Simulation summary

1. A15 Nb₃Sb: optB86b-vdW calculated energy gap 0.00 eV; vs observed: band gap = 0 eV (A15, a metal, no gap)
2. Ga3As3Te4Se2 (space group P-1): HSE calculated energy gap 0.00 eV
3. SrAg₂SiSSe₃ (space group P1): DD-RSH-CAM+SOC calculated energy gap 1.60 eV
4. TiTaGe₂As₂ (space group P4mm): LDA calculated energy gap 0.00 eV
5. RbYF₄ (space group P4/mmm): GW (G0W0@r2SCAN) calculated energy gap 9.44 eV
6. GaBF₄ (space group I4̄2m): DD-RSH-CAM calculated energy gap 8.51 eV
7. SiGe (space group Amm2): HSE calculated energy gap 0.99 eV; vs observed: Si0.5Ge0.5 (alloy, amorphous): optical gap = 1.43 eV (film, hydrogenated a-Si,Ge:H, about 50 at.% Ge, magnetron sputtered, Tauc plot)
8. CaAl2Se4 (space group I422): GGA-PBEsol calculated energy gap 2.60 eV
9. Zn4STe3 (space group P3m1): HSE calculated energy gap 1.36 eV
10. Cs₅K₃S₂Se₂ (space group Cm), +1.2% uniaxial strain along [100]: GGA-PBEsol calculated energy gap 1.93 eV
11. ZrPd₂Cd (space group Fm3̄m): HSE calculated energy gap 0.00 eV
12. KBaOH (space group P4/nmm): GGA-PBEsol calculated energy gap 0.80 eV
13. B₅N₃PAs (space group Imm2), at 4 GPa: TASK calculated energy gap 0.83 eV
14. CaGaH₅ (space group P2₁), +3% biaxial strain in the (001) plane: HSE calculated energy gap 3.37 eV
15. TiAl3-type VPd₃, -1% biaxial strain in the (001) plane: GGA-PBEsol calculated energy gap 0.00 eV
16. Ir4Sb4Se3S (space group R3), on the lattice of Ir4Bi4Se3S: r²SCAN calculated energy gap 1.31 eV